Compound; Symmetry; System; Functional; Remark; Surface energy [J/m²]
Fe2CoNi; Pmmm; (110) surface, 6.1 Å film; MACE-MPA-0 (machine-learned potential); -; 2.03
Al4Ti; C2/m; (001) surface, 10.2 Å film; PBE; -; 1.25
SrAgAs; P63/mmc; (11-20) surface, 8.9 Å film; PET-OMat-S (machine-learned potential); -; 0.73
FeCoBaAs2; I-4m2; (100) surface, 5.8 Å film; BLYP; doubtful: it includes the strain energy of another functional's geometry; 1.00
SrBaF2Cl2; Imma; (110) surface, 8.6 Å film; PET-MAD-S 1.6+D3(BJ) (machine-learned potential); -; 0.59
Sn2Ga2Ni3; C2/m; (001) surface, 14.7 Å film; PBE; -; 0.81
InAgY; I4mm; (110) surface, 7.4 Å film; PET-OMat-S (machine-learned potential); -; 0.66
CaCl2-type CaBr2; Pnnm; (001) surface, 4.3 Å film; PBE+D3(BJ); doubtful: it includes the strain energy of another functional's geometry; 0.36